Q: What does PBEsol give for In3Au2Sb [R3m] (-2.25% (0001) biaxial strain)?
A: The lattice strain perpendicular to the (0001) planes is 3.356 %.

Q: What does PBEsol give for NbLiO2 [P63/mmc] (+3% (0001) biaxial strain)?
A: The lattice strain perpendicular to the (0001) planes is -0.973 %.

Q: What does PBE+D3(BJ) give for Sb2Te3 [R-3m] (+1% (0001) biaxial strain)?
A: The lattice strain perpendicular to the (0001) planes is -1.062 %.

Q: What does PBE give for ordered NiGe0.25Si0.75 [R3] (-3% (0001) biaxial strain)?
A: The lattice strain perpendicular to the (0001) planes is 3.824 %.

Q: What does rev-vdW-DF2 give for WTaTe4 [P-6m2] (+3% biaxial strain in the (0001) plane)?
A: The lattice strain perpendicular to the (0001) planes is -1.823 %.

Q: What does PBE give for ordered Mg0.75Zn0.25O [R3m] (-1% (0001) biaxial strain)?
A: The lattice strain perpendicular to the (0001) planes is 0.363 %.

Task: estimate the PBEsol result for HfLi8O6 [R-3] (+1.5% (0001) biaxial strain).
Answer: lattice strain perpendicular to the (0001) planes -0.876 %

Task: estimate the PBE+D3(BJ) result for HfSSe [P3m1] (+1.5% (0001) biaxial strain).
Answer: lattice strain perpendicular to the (0001) planes -0.628 %

Q: What does PBEsol give for Ge5Si9 [R3m] (-4.5% (0001) biaxial strain)?
A: The lattice strain perpendicular to the (0001) planes is 2.271 %.

Q: What does PBE give for Al2Ti4CN [P-3m1] (+1.5% (0001) biaxial strain)?
A: The lattice strain perpendicular to the (0001) planes is -0.921 %.

Q: What does PBEsol give for Sn2CdMgO6 [R3] (+1% (0001) biaxial strain)?
A: The lattice strain perpendicular to the (0001) planes is -0.884 %.

Q: What does r2SCAN give for WHfCSi [R3m] (+1.6% (0001) biaxial strain)?
A: The lattice strain perpendicular to the (0001) planes is -1.607 %.

Q: What does PBE+D3(BJ) give for Bi3TeSe2 [P-3m1] (+3% biaxial strain in the (0001) plane)?
A: The lattice strain perpendicular to the (0001) planes is -3.466 %.

Task: estimate the PBE result for calcite-type MgCO3 (+3% (0001) biaxial strain).
Answer: lattice strain perpendicular to the (0001) planes -2.069 %

Task: estimate the PBE+D3(BJ) result for SnZrHfS6 [P3m1] (+2% (0001) biaxial strain).
Answer: lattice strain perpendicular to the (0001) planes -1.036 %

Q: What does PBEsol give for delta-WN (-0.75% (0001) biaxial strain)?
A: The lattice strain perpendicular to the (0001) planes is 0.624 %.

Q: What does PBE+D3(BJ) give for BiI3 [P-3] (+1.2% (0001) biaxial strain)?
A: The lattice strain perpendicular to the (0001) planes is -0.455 %.

Task: estimate the PBEsol result for ordered In0.5Ga0.5N [P3m1] (+1.2% (0001) biaxial strain).
Answer: lattice strain perpendicular to the (0001) planes -0.730 %

Task: estimate the PBE result for CuTaS2 [P63mc] (-3% (0001) biaxial strain).
Answer: lattice strain perpendicular to the (0001) planes 2.270 %

Q: What does PBE give for Be2YN2Cl [P-6m2] (+1.6% biaxial strain in the (0001) plane)?
A: The lattice strain perpendicular to the (0001) planes is -0.160 %.

Task: estimate the PBE result for Ba3Al3SiGe2 [R32] (+1.5% biaxial strain in the (0001) plane).
Answer: lattice strain perpendicular to the (0001) planes -0.911 %

Task: estimate the PBE result for InZnScO4 [R3m] (+2% (0001) biaxial strain).
Answer: lattice strain perpendicular to the (0001) planes -1.654 %

Task: estimate the PBE+D3(BJ) result for Bi5SbTe6 [P3m1] (-1.5% (0001) biaxial strain).
Answer: lattice strain perpendicular to the (0001) planes 1.688 %

Task: estimate the PBEsol result for MoZrN2 [P-6m2] (+1% (0001) biaxial strain).
Answer: lattice strain perpendicular to the (0001) planes -0.534 %